DFT results

compound & system & theory & remark & result \\
\hline
an extra Rh atom in amorphous SiO2 of ordinary density, built by bond switching & charge +3, Fermi level at mid-gap, mean over cells' lowest sites & HSE06 on r2SCAN geometries & not checked against measurements; the glass is a bond-switching model & solution energy (against a free Rh atom) 5.32 eV \\
amorphous multicomponent oxide with In, Ga and Zn cations in a mole ratio of 2:1:3 & O atom (neighbours Ga at 1.88 Å (which has 4 O), Zn at 2.07 Å (4 O), Zn at 2.10 Å (4 O), In at 2.17 Å (6 O)), defect-free, melt-quenched sample 2, broadened by 1 eV, energy scale aligned to the experimental peak of ZnO & LAK with a full core hole on r2SCAN geometries & not checked against measurements; a learned potential made the glass & peak cross-section of the O K-edge absorption (1st of 4 peaks) 1.15 Mb; peak cross-section of the O K-edge absorption (2nd of 4 peaks) 1.13 Mb; peak cross-section of the O K-edge absorption (3rd of 4 peaks) 0.81 Mb; peak cross-section of the O K-edge absorption (4th of 4 peaks) 0.36 Mb \\
reaction Al(CH3CH(CH2)CH3)2* → Al(CH3CH(CH2)CH3)* + CH3CH(CH2)CH3* on Al/Cu-terminated η2-CuAl(001) (axes b < c < a) & - & RPBE//rev-vdW-DF2 & this method puts whole depositions too far uphill & reaction energy (each species adsorbed separately) -0.55 eV \\
a-Ta$_2$O$_5$ functionalized with OH at 4.7 groups/nm² & O atom (in C3H7AlO; bonded to C and Al) of the adsorbed product of the step O-H* + O-AlMe(OiPr)* → (O)2Al(OiPr)* + CH4 (earlier: AlMe2(OiPr) monomer binds at O-H and loses Me as CH4), areal coverage of 0.79 per square nanometer & r2SCAN+rVV10 & one small patch, and a learned potential made the glass; the surface is metastable, as it has a lower form; the product may have lower forms & bond length O-C 1.41 Å; bond length O-Al 1.68 Å; height above the adsorbate-free surface's top heavy atom 0.5 Å \\